Calculated properties

r²SCAN+rVV10 gives orthorhombic Cs5Au2HCl (space group Cmcm, No. 63) a resistivity times mean free path along worst axis of 233 ×10⁻¹⁶ Ω m². DFT (r2SCAN) predicts that ScRhP (space group Pnma) has a resistivity times mean free path along worst axis of 34.7 ×10⁻¹⁶ Ω m². DFT (r2SCAN) gives tetragonal Ni9In2Sn (space group P4/mmm, No. 123) a resistivity times mean free path along worst axis of 15.9 ×10⁻¹⁶ Ω m² and a spin polarisation of current of 16 %. DFT (r2SCAN) gives tetragonal TaNi7As2 (space group I4/mmm, No. 139) a resistivity times mean free path along worst axis of 50.9 ×10⁻¹⁶ Ω m² and a spin polarisation of current of 27 %. DFT (r2SCAN) gives monoclinic ordered Mg0.2Zn0.8Ga (space group C2/m, No. 12) a resistivity times mean free path along worst axis of 21.0 ×10⁻¹⁶ Ω m². DFT (r2SCAN) predicts that tetragonal Zr4NbAl3 (space group P4/mmm, No. 123) has a resistivity times mean free path along worst axis of 77.9 ×10⁻¹⁶ Ω m². DFT (r2SCAN) predicts that AlIrO4 (space group Cmmm) has a resistivity times mean free path along worst axis of 980 ×10⁻¹⁶ Ω m². DFT (r2SCAN) gives orthorhombic Cu4In (space group Imma, No. 74) a resistivity times mean free path along worst axis of 11.2 ×10⁻¹⁶ Ω m². DFT (r2SCAN) gives orthorhombic WCuAl2 (space group Cmmm, No. 65) a resistivity times mean free path along worst axis of 11.8 ×10⁻¹⁶ Ω m². DFT (r2SCAN) gives monoclinic Pd8PtTe2 (space group C2/m, No. 12) a resistivity times mean free path along worst axis of 22.3 ×10⁻¹⁶ Ω m². DFT (r2SCAN) gives tetragonal Mn2CoZn (space group P4mm, No. 99) a resistivity times mean free path along worst axis of 18.3 ×10⁻¹⁶ Ω m² and a spin polarisation of current of 21 %. DFT (r2SCAN) predicts that CaCoZnGa2 (space group P4/mmm) has a resistivity times mean free path along worst axis of 29.0 ×10⁻¹⁶ Ω m² and a spin polarisation of current of 73 %.